Formula	Symmetry	Method	Calculated E_gap [eV]
hexagonal Fe6TiGe4Si2	P6/mmm	DFT-LDA	0.00